Relaxed structures from a DFT study of these cases, among others:
- the reaction OH(surface) + HF(g) → F(surface) + H2O(g) on a rearranged form of amorphous Al2O3 with OH, after replacing 0.9 OH per nm² by F
- the reaction OH(surface) + 1/2 F2(g) → F(surface) + 1/2 O2(g) + 1/2 H2(g) on a rearranged form of amorphous Al2O3 with OH, after replacing 0.9 OH per nm² by F
- the reaction OH(surface) + HF(g) → F(surface) + H2O(g) on a rearranged form of amorphous Al2O3 with OH, after replacing 1.8 OH per nm² by F
- the reaction OH(surface) + 1/2 F2(g) → F(surface) + 1/2 O2(g) + 1/2 H2(g) on a rearranged form of amorphous Al2O3 with OH, after replacing 1.8 OH per nm² by F
- the reaction OH(surface) + HF(g) → F(surface) + H2O(g) on a rearranged form of amorphous Al2O3 with OH, after replacing 3.6 OH per nm² by F
- the reaction OH(surface) + 1/2 F2(g) → F(surface) + 1/2 O2(g) + 1/2 H2(g) on a rearranged form of amorphous Al2O3 with OH, after replacing 3.6 OH per nm² by F
- the removal of one surface atom as AlF3(g) on a rearranged form of amorphous Al2O3 with OH, after replacing 3.6 OH per nm² by F
- the reaction OH(surface) + HF(g) → F(surface) + H2O(g) on a rearranged form of amorphous Al2O3 with OH, after replacing 5.4 OH per nm² by F

They can include metastable forms and reference structures, such as a clean host or a free molecule. Learned potentials proposed many of the starting structures, and made any amorphous part.

The surface at one coverage (Al36FH13O60), relaxed in r2SCAN+rVV10 with the first 52 atoms held:
110
Lattice="10.3634 0 0 -0.0736 10.699 0 0 0 31" pbc="T T F"
H 0.559 4.656 2
H 9.607 0.713 2.199
H 5.632 10.403 2.731
O 0.467 5.129 2.828
O 9.748 10.666 2.761
H 9.216 6.821 3.071
O 5.081 10.394 3.52
H 5.85 3.325 3.611
H 1.074 0.032 3.696
O 8.667 6.339 3.703
O 9.895 2.857 3.856
O 7.309 9.059 3.923
O 7.394 1.112 4.008
O 5.21 2.731 4.013
O 2.407 3.369 4.13
Al 9.449 4.684 4.081
Al 1.776 5.05 4.104
O 2.843 6.349 4.106
Al 8.641 10.293 4.097
O 1.708 0.529 4.281
Al 1.059 2.227 4.485
Al 5.694 1.061 4.626
O 7.882 4.029 4.639
O 9.609 8.793 4.656
Al 8.473 2.212 4.85
Al 5.698 9.097 4.78
Al 8.071 7.672 4.858
O 3.776 9.044 5.201
Al 3.864 3.176 5.336
O 0.419 4.942 5.326
O 9.387 0.712 5.424
Al 3.141 7.388 5.432
O 4.031 1.361 5.509
O 6.329 7.542 5.528
Al 2.936 10.63 5.5
O 5.972 10.427 5.972
Al 6.879 4.149 6.114
O 0.801 2.328 6.245
O 5.134 4.168 6.174
Al 10.305 8.272 6.16
O 1.593 7.613 6.329
O 9.011 7.104 6.36
O 7.605 2.534 6.503
O 2.728 4.054 6.619
Al 0.226 0.58 6.739
O 4.096 6.629 6.674
Al 0.954 4.024 6.781
O 1.936 10.629 6.955
O 7.274 5.504 7.122
Al 5.875 6.843 7.183
O 9.971 9.604 7.252
Al 4.009 4.947 7.604
Al 5.994 10.048 7.666
Al 8.954 5.982 7.773
O 10.013 4.481 7.884
Al 8.021 1.766 8.027
Al 1.764 7.215 8.046
O 7.607 0.017 8.194
O 6.176 8.338 8.213
O 9.824 1.311 8.26
H 5.107 2.832 8.385
O 4.183 3.138 8.412
O 2.455 5.696 8.547
O 0.065 7.077 8.519
Al 2.736 10.36 8.498
O 4.534 10.527 8.609
O 5.204 5.754 8.668
Al 9.071 9.972 8.772
O 2.456 8.635 8.891
O 6.914 2.501 9.093
O 2.18 0.975 9.469
O 1.446 3.307 9.566
Al 10.234 4.343 9.679
O 8.689 5.622 9.68
O 8.566 8.463 9.664
Al 3.185 2.656 9.816
Al 0.455 1.641 9.903
Al 6.812 8.316 9.898
Al 2.327 5.341 10.287
Al 9.892 7.119 10.277
O 9.504 0.137 10.377
Al 4.951 5.636 10.409
Al 4.767 10.688 10.434
Al 6.192 2.707 10.626
O 9.603 2.919 10.552
O 6.423 9.96 10.641
O 4.672 1.738 10.693
O 3.623 4.25 10.69
O 0.646 5.62 10.694
Al 2.692 8.326 10.662
O 6.308 6.912 10.822
O 3.391 6.73 10.856
O 6.247 4.435 11.034
O 0.868 8.299 11.034
Al 7.599 5.662 11.138
H 0.476 9.176 11.172
O 3.541 9.727 11.159
Al 7.971 0.097 11.327
O 1.259 1.438 11.716
O 7.374 1.774 11.711
H 1.889 0.709 11.813
O 8.838 6.938 11.829
Al 8.76 2.82 12.07
H 8.583 7.744 12.294
O 8.385 4.524 12.441
H 0.658 1.546 12.512
F 8.256 9.921 12.721
H 9.096 5.029 12.858
O 9.733 2.064 13.297
H 9.349 1.423 13.898

The surface at one coverage (Al36FH13O60), relaxed in r2SCAN+rVV10 with the first 52 atoms held:
110
Lattice="10.3634 0 0 -0.0736 10.699 0 0 0 31" pbc="T T F"
H 0.559 4.656 2
H 9.607 0.713 2.199
H 5.632 10.403 2.731
O 0.467 5.129 2.828
O 9.748 10.666 2.761
H 9.216 6.821 3.071
O 5.081 10.394 3.52
H 5.85 3.325 3.611
H 1.074 0.032 3.696
O 8.667 6.339 3.703
O 9.895 2.857 3.856
O 7.309 9.059 3.923
O 7.394 1.112 4.008
O 5.21 2.731 4.013
O 2.407 3.369 4.13
Al 9.449 4.684 4.081
Al 1.776 5.05 4.104
O 2.843 6.349 4.106
Al 8.641 10.293 4.097
O 1.708 0.529 4.281
Al 1.059 2.227 4.485
Al 5.694 1.061 4.626
O 7.882 4.029 4.639
O 9.609 8.793 4.656
Al 8.473 2.212 4.85
Al 5.698 9.097 4.78
Al 8.071 7.672 4.858
O 3.776 9.044 5.201
Al 3.864 3.176 5.336
O 0.419 4.942 5.326
O 9.387 0.712 5.424
Al 3.141 7.388 5.432
O 4.031 1.361 5.509
O 6.329 7.542 5.528
Al 2.936 10.63 5.5
O 5.972 10.427 5.972
Al 6.879 4.149 6.114
O 0.801 2.328 6.245
O 5.134 4.168 6.174
Al 10.305 8.272 6.16
O 1.593 7.613 6.329
O 9.011 7.104 6.36
O 7.605 2.534 6.503
O 2.728 4.054 6.619
Al 0.226 0.58 6.739
O 4.096 6.629 6.674
Al 0.954 4.024 6.781
O 1.936 10.629 6.955
O 7.274 5.504 7.122
Al 5.875 6.843 7.183
O 9.971 9.604 7.252
Al 4.009 4.947 7.604
Al 6.005 10.048 7.676
Al 8.951 5.974 7.774
O 10.011 4.468 7.885
Al 7.99 1.775 8.042
Al 1.747 7.205 8.043
O 9.792 1.355 8.198
O 6.195 8.345 8.233
O 7.617 0.015 8.267
H 5.145 2.873 8.393
O 4.209 3.145 8.392
O 2.445 5.69 8.542
O 0.047 7.065 8.524
Al 2.729 10.343 8.516
O 4.527 10.528 8.59
O 5.201 5.758 8.668
Al 9.091 9.909 8.776
O 2.437 8.619 8.876
O 6.92 2.562 9.107
O 2.229 1.014 9.493
O 1.456 3.293 9.526
Al 0.504 1.661 9.656
Al 10.204 4.311 9.686
O 8.69 5.59 9.681
O 8.57 8.474 9.712
Al 3.229 2.658 9.797
Al 6.81 8.361 9.948
O 10.055 10.674 10.183
Al 2.328 5.327 10.279
Al 9.9 7.085 10.294
Al 4.959 5.657 10.413
Al 4.69 10.69 10.421
O 9.649 2.783 10.497
Al 6.183 2.736 10.644
Al 2.69 8.285 10.65
O 4.676 1.744 10.672
O 3.615 4.231 10.679
O 0.643 5.563 10.7
O 6.302 9.939 10.748
O 3.404 6.702 10.85
O 6.328 6.92 10.824
O 0.89 8.213 11.031
H 0.584 9.137 10.976
H 9.572 10.49 11.049
O 6.224 4.462 11.055
Al 7.602 5.643 11.145
O 3.482 9.709 11.097
O 7.287 1.844 11.786
O 8.853 6.893 11.842
Al 8.818 2.699 12.039
Al 7.14 0.088 12.15
O 8.482 4.442 12.341
H 8.639 7.723 12.285
O 8.674 10.111 12.328
H 9.201 4.959 12.727
H 9.178 10.581 13.01
O 9.705 1.864 13.25
F 6.035 10.611 13.431
H 10.339 2.233 13.861

The surface at one coverage (Al36F2H12O59), relaxed in r2SCAN+rVV10 with the first 52 atoms held:
109
Lattice="10.3634 0 0 -0.0736 10.699 0 0 0 31" pbc="T T F"
H 0.559 4.656 2
H 9.607 0.713 2.199
H 5.632 10.403 2.731
O 0.467 5.129 2.828
O 9.748 10.666 2.761
H 9.216 6.821 3.071
O 5.081 10.394 3.52
H 5.85 3.325 3.611
H 1.074 0.032 3.696
O 8.667 6.339 3.703
O 9.895 2.857 3.856
O 7.309 9.059 3.923
O 7.394 1.112 4.008
O 5.21 2.731 4.013
O 2.407 3.369 4.13
Al 9.449 4.684 4.081
Al 1.776 5.05 4.104
O 2.843 6.349 4.106
Al 8.641 10.293 4.097
O 1.708 0.529 4.281
Al 1.059 2.227 4.485
Al 5.694 1.061 4.626
O 7.882 4.029 4.639
O 9.609 8.793 4.656
Al 8.473 2.212 4.85
Al 5.698 9.097 4.78
Al 8.071 7.672 4.858
O 3.776 9.044 5.201
Al 3.864 3.176 5.336
O 0.419 4.942 5.326
O 9.387 0.712 5.424
Al 3.141 7.388 5.432
O 4.031 1.361 5.509
O 6.329 7.542 5.528
Al 2.936 10.63 5.5
O 5.972 10.427 5.972
Al 6.879 4.149 6.114
O 0.801 2.328 6.245
O 5.134 4.168 6.174
Al 10.305 8.272 6.16
O 1.593 7.613 6.329
O 9.011 7.104 6.36
O 7.605 2.534 6.503
O 2.728 4.054 6.619
Al 0.226 0.58 6.739
O 4.096 6.629 6.674
Al 0.954 4.024 6.781
O 1.936 10.629 6.955
O 7.274 5.504 7.122
Al 5.875 6.843 7.183
O 9.971 9.604 7.252
Al 4.009 4.947 7.604
Al 5.991 10.048 7.667
Al 8.954 5.983 7.774
O 10.015 4.482 7.884
Al 8.018 1.764 8.026
Al 1.763 7.215 8.047
O 7.608 0.015 8.19
O 6.173 8.338 8.213
O 9.822 1.313 8.254
H 5.107 2.833 8.392
O 4.182 3.135 8.411
O 2.455 5.696 8.549
O 0.064 7.079 8.52
Al 2.732 10.359 8.5
O 4.53 10.53 8.607
O 5.206 5.751 8.668
Al 9.07 9.971 8.771
O 2.455 8.634 8.892
O 6.915 2.494 9.1
O 2.173 0.972 9.476
O 1.445 3.299 9.57
Al 10.24 4.346 9.678
O 8.691 5.622 9.681
O 8.563 8.465 9.661
Al 3.186 2.66 9.817
Al 0.445 1.637 9.891
Al 6.809 8.317 9.899
Al 2.333 5.352 10.292
Al 9.891 7.12 10.279
O 9.509 0.145 10.374
Al 4.957 5.632 10.41
Al 4.764 10.69 10.432
O 9.599 2.918 10.54
Al 6.201 2.698 10.636
O 6.416 9.964 10.631
O 4.674 1.74 10.697
O 3.624 4.254 10.689
O 0.65 5.62 10.694
Al 2.691 8.33 10.664
O 6.308 6.909 10.818
O 3.396 6.736 10.857
O 6.255 4.429 11.034
O 0.868 8.296 11.035
Al 7.603 5.667 11.142
H 0.471 9.164 11.21
O 3.528 9.739 11.158
Al 7.976 0.073 11.331
O 1.274 1.403 11.732
O 7.398 1.76 11.722
H 1.918 0.68 11.795
O 8.836 6.943 11.827
Al 8.763 2.835 12.056
H 8.583 7.757 12.282
O 8.389 4.529 12.446
H 0.748 1.498 12.55
F 8.262 9.794 12.647
H 9.092 5.036 12.872
F 9.714 2.161 13.267

The surface at one coverage (Al36F4H10O57), relaxed in r2SCAN+rVV10 with the first 52 atoms held:
107
Lattice="10.3634 0 0 -0.0736 10.699 0 0 0 31" pbc="T T F"
H 0.559 4.656 2
H 9.607 0.713 2.199
H 5.632 10.403 2.731
O 0.467 5.129 2.828
O 9.748 10.666 2.761
H 9.216 6.821 3.071
O 5.081 10.394 3.52
H 5.85 3.325 3.611
H 1.074 0.032 3.696
O 8.667 6.339 3.703
O 9.895 2.857 3.856
O 7.309 9.059 3.923
O 7.394 1.112 4.008
O 5.21 2.731 4.013
O 2.407 3.369 4.13
Al 9.449 4.684 4.081
Al 1.776 5.05 4.104
O 2.843 6.349 4.106
Al 8.641 10.293 4.097
O 1.708 0.529 4.281
Al 1.059 2.227 4.485
Al 5.694 1.061 4.626
O 7.882 4.029 4.639
O 9.609 8.793 4.656
Al 8.473 2.212 4.85
Al 5.698 9.097 4.78
Al 8.071 7.672 4.858
O 3.776 9.044 5.201
Al 3.864 3.176 5.336
O 0.419 4.942 5.326
O 9.387 0.712 5.424
Al 3.141 7.388 5.432
O 4.031 1.361 5.509
O 6.329 7.542 5.528
Al 2.936 10.63 5.5
O 5.972 10.427 5.972
Al 6.879 4.149 6.114
O 0.801 2.328 6.245
O 5.134 4.168 6.174
Al 10.305 8.272 6.16
O 1.593 7.613 6.329
O 9.011 7.104 6.36
O 7.605 2.534 6.503
O 2.728 4.054 6.619
Al 0.226 0.58 6.739
O 4.096 6.629 6.674
Al 0.954 4.024 6.781
O 1.936 10.629 6.955
O 7.274 5.504 7.122
Al 5.875 6.843 7.183
O 9.971 9.604 7.252
Al 4.009 4.947 7.604
Al 5.996 10.055 7.669
O 9.946 4.466 7.809
Al 8.936 5.985 7.766
Al 1.738 7.165 8.041
Al 7.998 1.797 8.058
O 9.747 1.339 8.158
O 6.263 8.373 8.21
O 7.584 0.061 8.293
O 0.05 7.029 8.519
Al 2.709 10.268 8.505
O 2.471 5.67 8.583
O 5.205 5.943 8.608
O 4.503 10.48 8.572
Al 9.133 9.964 8.778
O 4.286 3.524 8.863
O 2.419 8.558 8.898
O 1.381 3.254 9.249
O 2.163 0.951 9.423
O 7.216 2.594 9.444
Al 0.447 1.594 9.624
Al 10.153 4.263 9.595
O 8.61 5.588 9.598
Al 3.032 2.536 9.694
O 8.646 8.506 9.702
Al 6.921 8.477 9.899
Al 5.595 3.098 10.116
O 10.124 10.634 10.109
Al 2.256 5.233 10.291
Al 5.02 6.152 10.291
Al 9.907 7.05 10.304
O 9.674 2.749 10.432
Al 4.67 10.691 10.429
O 4.471 1.707 10.505
O 0.58 5.493 10.632
Al 2.581 8.246 10.689
O 6.325 10.011 10.683
O 6.383 7.128 10.832
O 5.883 4.724 10.865
O 3.359 6.592 10.863
Al 8.057 2.519 11.149
Al 7.519 5.638 11.067
O 0.835 8.216 11.084
O 3.588 9.553 11.075
H 7.019 10.554 11.145
O 2.876 3.786 11.152
Al 0.047 9.756 11.62
F 8.25 0.903 11.679
F 6.394 2.483 11.749
O 8.825 6.728 11.799
H 3.449 3.792 11.924
O 8.2 4.178 11.982
H 9.079 4.412 12.302
H 8.692 7.523 12.34
F 1.129 0.058 12.482
F 9.077 9.225 12.507

The surface at one coverage (Al36F6H8O55), relaxed in r2SCAN+rVV10 with the first 52 atoms held:
105
Lattice="10.3634 0 0 -0.0736 10.699 0 0 0 31" pbc="T T F"
H 0.559 4.656 2
H 9.607 0.713 2.199
H 5.632 10.403 2.731
O 0.467 5.129 2.828
O 9.748 10.666 2.761
H 9.216 6.821 3.071
O 5.081 10.394 3.52
H 5.85 3.325 3.611
H 1.074 0.032 3.696
O 8.667 6.339 3.703
O 9.895 2.857 3.856
O 7.309 9.059 3.923
O 7.394 1.112 4.008
O 5.21 2.731 4.013
O 2.407 3.369 4.13
Al 9.449 4.684 4.081
Al 1.776 5.05 4.104
O 2.843 6.349 4.106
Al 8.641 10.293 4.097
O 1.708 0.529 4.281
Al 1.059 2.227 4.485
Al 5.694 1.061 4.626
O 7.882 4.029 4.639
O 9.609 8.793 4.656
Al 8.473 2.212 4.85
Al 5.698 9.097 4.78
Al 8.071 7.672 4.858
O 3.776 9.044 5.201
Al 3.864 3.176 5.336
O 0.419 4.942 5.326
O 9.387 0.712 5.424
Al 3.141 7.388 5.432
O 4.031 1.361 5.509
O 6.329 7.542 5.528
Al 2.936 10.63 5.5
O 5.972 10.427 5.972
Al 6.879 4.149 6.114
O 0.801 2.328 6.245
O 5.134 4.168 6.174
Al 10.305 8.272 6.16
O 1.593 7.613 6.329
O 9.011 7.104 6.36
O 7.605 2.534 6.503
O 2.728 4.054 6.619
Al 0.226 0.58 6.739
O 4.096 6.629 6.674
Al 0.954 4.024 6.781
O 1.936 10.629 6.955
O 7.274 5.504 7.122
Al 5.875 6.843 7.183
O 9.971 9.604 7.252
Al 4.009 4.947 7.604
Al 5.991 10.059 7.67
O 9.968 4.46 7.832
Al 8.944 5.98 7.768
Al 1.728 7.163 8.04
Al 7.992 1.795 8.06
O 9.747 1.344 8.158
O 6.253 8.377 8.208
O 7.584 0.057 8.291
O 0.042 7.03 8.524
Al 2.707 10.258 8.504
O 2.461 5.662 8.561
O 5.201 5.942 8.609
O 4.499 10.492 8.575
Al 9.129 9.954 8.777
O 4.276 3.531 8.876
O 2.412 8.553 8.895
O 1.388 3.252 9.341
O 2.152 0.947 9.403
O 7.178 2.571 9.446
Al 0.434 1.585 9.638
Al 10.141 4.268 9.633
O 8.615 5.567 9.601
Al 3.032 2.519 9.667
O 8.637 8.499 9.7
Al 6.912 8.486 9.897
O 10.113 10.629 10.109
Al 5.57 3.109 10.161
Al 2.259 5.234 10.267
Al 5.015 6.154 10.296
Al 9.911 7.046 10.321
Al 4.728 0.002 10.437
O 9.64 2.739 10.421
O 4.438 1.719 10.526
O 0.597 5.502 10.632
Al 2.571 8.243 10.689
O 6.309 10.018 10.681
O 3.351 6.596 10.84
O 6.377 7.136 10.824
O 5.9 4.738 10.863
Al 7.516 5.647 11.046
Al 8.035 2.486 11.119
F 3.008 3.893 11.102
O 0.826 8.218 11.085
O 3.568 9.56 11.064
H 7.004 10.549 11.155
Al 0.035 9.754 11.625
F 8.234 0.883 11.672
F 6.397 2.484 11.77
F 8.177 4.154 11.849
O 8.806 6.705 11.794
H 8.675 7.482 12.359
F 1.117 0.072 12.464
F 9.065 9.211 12.501
